[DFT (r2SCAN)] MoRu (P-6m2): volume per atom = 15 Å^3/atom
[DFT-PBE] rhombohedral Al2N5Sc2Y (R3m), biaxially strained by +0.75% in the (10-10) plane: volume per atom = 11 Å^3/atom
[DFT-PBE] monoclinic Au4Br2ClN3 (C2), +1.5% [100] uniaxial strain: energy difference ΔE with respect to the unstrained lattice = 0.664 meV per atom, σ_uniaxial (tensile > 0) = 0.721 GPa
[revPBE+D3(BJ)] cubic AsIn (F-43m), biaxially strained by -2% in the (001) plane: theoretical band gap = 0.0 eV [experimental value: unstrained AsIn (F-43m): band gap 0.35 eV (bulk)]
[DFT-PBEsol] cubic Cl2Pb (Fm-3m) (remark: doubtful): effective mass of electrons = 0.45 m_e
[DFT-PBEsol] orthorhombic AgW (Cmme): a-axis length = 3.145 Å, b lattice parameter = 4.430 Å, c-axis lattice parameter = 9.274 Å, ρ = 14.99 g/cc, nearest-neighbor distance averaged over all atoms = 2.706 Å
[DFT-PBE] orthorhombic Pb3Se4Sn (Cmmm), biaxially strained by +0.75% in the (001) plane: longest Se–neighbour distance in the first coordination sphere = 3.139 Å, (001) out-of-plane strain = -0.594 %
[PET-OMat-S (machine-learned potential)] cubic Si3SnV4W4 (P-43m): formation energy from the elements = 0.7 eV atom⁻¹